Computed values

Fe2InN (P63/mmc) | a learned potential, on a structure that the potential relaxed and DFT didn't | V_MLIP (MLIP-relaxed geometry, not DFT-relaxed) 12.13 Å³ per atom | MLIP formation energy (MLIP-relaxed structure, no DFT relaxation) 0.099 eV per atom | MLIP energy above competing phases (MLIP-relaxed structure, no DFT relaxation) 128 meV atom⁻¹
Zr3Sb (I-4) | r2SCAN | enthalpy of formation -0.58 eV per atom
Sn3Li2O7 (C2, no. 5) | G0W0 from r2SCAN (with r2SCAN's spin-orbit coupling added) | theoretical lowest direct G₀W₀ quasiparticle gap including SOC 4.21 eV | theoretical G₀W₀+SOC gap difference Eg(direct) − Eg(fundamental) 0.01 eV
BeNiAl4O8 (Cmc21) | r2SCAN+U | net magnetization 0.00 μ_B/atom